DFT results

| Crystal | Space group | System | Method | Volume [Å³ per atom] |
|---|---|---|---|---|
| Nb1 S2 Se2 W1 | No. 187 | (4+4) SL | PBE+D3(BJ) | 19 |
| ordered Ga0.5Al0.25In0.25Sb | No. 25 | (3+3) SL | SevenNet-0 (machine-learned potential) | 32 |